Simulation summary

Formula, Space group, Method, Rigidity modulus [GPa], Young's modulus of elasticity [GPa]
alpha-dimagnesium tricarbide, -, r²SCAN+rVV10, 49, 126
TaWN2, P-6m2, r2SCAN meta-GGA, 209, 529
trigonal As₂Te, P-3m1, r²SCAN+D4, 25, 62
orthorhombic Cs₃Fe₄Co₂As₆, Immm, r2SCAN meta-GGA, 24, 59